First-principles data

formula	system	functional	remark	result
amorphous indium gallium oxide with an atomic In:Ga ratio of 1:5	O atom (bonded to 1 In and 2 Ga; 3.01 Å from the defect) (the lower in coupling of 2 such) at interstitial H (charge -1; as H on metal; nearest metals Ga at 1.5 Å, In at 2.5 Å, Ga at 2.8 Å, Ga at 2.9 Å and Ga at 3.2 Å)	LAK on r²SCAN geometries	such values missed their lab check; a learned potential made the glass; usually not the lowest form at this charge	C_Q (e²qQ/h) of ¹⁷O 4.87 MHz
amorphous In-Zn oxide (In:Zn = 1:2)	O atom (bonded to 1 In and 3 Zn; 3.96 Å from the defect) at interstitial H (charge +1; as a hydroxyl; nearest metals Zn at 2.4 Å, Zn at 2.5 Å, Zn at 2.6 Å, In at 2.7 Å and Zn at 3.0 Å)	HSE06 on r²SCAN geometries	such values missed their lab check; a learned potential made the glass	C_Q (e²qQ/h) of ¹⁷O 2.67 MHz
amorphous gallium zinc oxide with an atomic Ga:Zn ratio of 1:1	O atom (bonded to 1 Ga and 2 Zn at 1.82 to 1.95 Å) (the higher in coupling of 2 such), defect-free, melt-quenched sample 6	LAK on r²SCAN geometries	such values missed their lab check; a learned potential made the glass	C_Q (e²qQ/h) of ¹⁷O 5.50 MHz
amorphous indium gallium oxide with an atomic In:Ga ratio of 1:2	O atom (bonded to 3 Ga at 1.84 to 1.96 Å), defect-free, melt-quenched sample 8	r²SCAN with semicore states	such values missed their lab check; a learned potential made the glass	C_Q (e²qQ/h) of ¹⁷O 6.02 MHz
In-Ga-Zn oxide (amorphous, 2:1:3 metal atomic ratio)	O atom (bonded to 2 In and 2 Zn; 2.73 Å from the defect) at interstitial H (charge -1; as H on metal; nearest metals Zn at 1.9 Å, In at 1.9 Å, Zn at 2.1 Å, Zn at 2.2 Å and In at 3.4 Å)	r2SCAN	such values missed their lab check; a learned potential made the glass; usually not the lowest form at this charge; includes a lasting rearrangement of the glass	C_Q (e²qQ/h) of ¹⁷O -2.81 MHz; EFG asymmetry parameter η 0.89
amorphous In-Ga oxide (In:Ga = 2:1)	O atom (bonded to 3 In and 1 Ga; 2.55 Å from the defect) at an O vacancy holding one H (charge -1; as H on metal; the missing O was bonded to 2 In and 1 Ga; nearest metals Ga at 1.9 Å, In at 2.2 Å, In at 2.3 Å, In at 3.0 Å and In at 3.6 Å)	r2SCAN	such values missed their lab check; a learned potential made the glass; it may ionize in a larger cell; metals trap two of the electrons, and in HSE06 such forms are almost never as stable as charge +1; includes a lasting rearrangement of the glass	C_Q (e²qQ/h) of ¹⁷O 1.69 MHz; EFG asymmetry parameter η 0.65
In-Ga-Zn oxide (amorphous, 1:2:1 metal atomic ratio)	O atom (bonded to 2 Ga and 1 Zn at 1.83 to 1.95 Å), defect-free, melt-quenched sample 8	r²SCAN with semicore states	such values missed their lab check; a learned potential made the glass	C_Q (e²qQ/h) of ¹⁷O 4.84 MHz
In-Ga-Zn oxide (amorphous, 3:1:1 metal atomic ratio)	O atom (bonded to 3 In, 1 Ga and 1 Zn; 3.43 Å from the defect) at an O vacancy holding one H (charge -1; as H on metal; the missing O was bonded to 4 In; nearest metals In at 2.1 Å, In at 2.1 Å, In at 2.5 Å, In at 2.6 Å and In at 2.8 Å)	LAK on r²SCAN geometries	such values missed their lab check; a learned potential made the glass; it may ionize in a larger cell; metals trap two of the electrons, and in HSE06 such forms are almost never as stable as charge +1	C_Q (e²qQ/h) of ¹⁷O 1.57 MHz